- H at the Σ5 (310)[001] symmetric tilt grain boundary in fcc Cu, one solute atom per 0.81 nm²: DFT-r2SCAN (remark: not checked against measurements) free-surface segregation energy, ΔE_seg^FS, relative to interstitial solute in bulk Cu, for the lowest-energy site on either fracture surface (negative = segregation favored) -0.73 eV